DFT results

Crystal; System; Method; Remark; Result
on Mo(110), the step SiH₂OC(CH₃)(CHC(CH₃)(O))(a) → acac(a) + SiH₂(a); acac: acetylacetonate; harmonic transition-state theory on rev-vdW-DF2; this method missed its lab check on barriers; "log10 of the forward rate constant in s⁻¹ (200 °C) 12.6; log10 of the forward rate constant in s⁻¹ (300 °C) 12.7; log10 of the forward rate constant in s⁻¹ (400 °C) 12.8; log10 of the backward rate constant in s⁻¹ (300 °C, per site at unit coverages) 6.2"
the reaction Ru(CH2CHCHCH2)(PhEt)* → Ru(CH2CHCHCH)(PhEt)* + H* on Ru(0001) precovered with 0.6 PhEt per nm²; 1.59 nm² cell, PhEt: ethylbenzene; harmonic transition-state theory on optB88-vdW//rev-vdW-DF2; "the same calculation in rev-vdW-DF2 missed its lab check on clean surfaces' barriers; may be too fast, as any rise to the separated fragments isn't counted"; "log10 of the forward rate constant in s⁻¹ (200 °C) 10.6; log10 of the forward rate constant in s⁻¹ (300 °C) 11.1; log10 of the forward rate constant in s⁻¹ (400 °C) 11.4; log10 of the reaction probability per collision from the gas (300 °C, if the layer doesn't block it) 0.0"